With HSE06+D3, we obtain for BCl3 (P63/m) (at 4 GPa) a frequency of the lowest Γ-point optical mode (negative values denote imaginary frequencies) of 63.60 cm-1.

Calculations on Sr4N2HI (R-3m) with PBE0+SOC yield a frequency of the lowest Γ-point optical mode (negative values denote imaginary frequencies) of 40.16 cm-1.

Calculations on greenockite (cadmium sulfide) (-1% strain applied along the [0001] axis) with AM05 yield a frequency of the lowest Γ-point optical mode (negative values denote imaginary frequencies) of 45.83 cm-1.

Calculations on monoclinic ordered Ga₀.₂₅Sc₀.₂₅In₀.₅N (No. 8) (biaxial ε∥ = +2%, (100) plane) with DFT-HSE06 yield a frequency of the lowest Γ-point optical mode (negative values denote imaginary frequencies) of 36.43 cm-1.

With MACE-MPA-0+D3(BJ) (machine-learned potential), we obtain for GaCl (C2/m) (+3.6% shear strain between [100] and [010]) (remark: doubtful: it relaxed to a cell whose proportions differ from the given one's by over 8%) a frequency of the lowest Γ-point optical mode (negative values denote imaginary frequencies) of 74.68 cm-1.

With PET-MAD-S 1.6 (machine-learned potential), we obtain for Cs3KRb2Au3I3 (Cm) a frequency of the lowest Γ-point optical mode (negative values denote imaginary frequencies) of 27.16 cm-1.

Calculations on β-molybdenum disilicide (biaxial ε∥ = +2.4%, (101̄0) plane) with PET-OMat-S+D3(BJ) (machine-learned potential) yield a frequency of the lowest Γ-point optical mode (negative values denote imaginary frequencies) of 181.8 cm-1.

Calculations on tetragonal Ti₄CN₂ (No. 139) with PET-OMat-S (machine-learned potential) yield a frequency of the lowest Γ-point optical mode (negative values denote imaginary frequencies) of 226.1 cm-1.